Calculated properties

HSE06 on r2SCAN+rVV10 geometries run on Sb-substituted 2H-MoS2 (P63/mmc, 2.08% of S replaced, N_Sb = 7.7×10²⁰ cm⁻³), ordered uncharged dopants in a bulk layered crystal, r2SCAN+rVV10-optimized lattice of the undoped material, spin-orbit effects ignored (remark: not checked against measurements) finished: calculated host Eg without dopants = 1.489 eV